First-principles data

MgW2C3 (magnesium tungsten carbide) in P6_3/mmc, no. 194 | r2SCAN meta-GGA | modulus of rigidity: 132 GPa | Young modulus: 338 GPa
ilmenite-type NiMnO3, temperature: 300 | Boltzmann equation in r2SCAN+U (remark: without scattering by spins) | mean phonon thermal conductivity κph at 300 K calculated using r2SCAN with a Hubbard U correction: 25.0 W m⁻¹ K⁻¹ | lattice thermal conductivity along the least conductive direction at 300 K (BTE, r2SCAN+U): 23.13 W m⁻¹ K⁻¹ | ratio of maximum to minimum directional lattice thermal conductivity at 300 K from the Boltzmann transport equation with r2SCAN+U: 1.12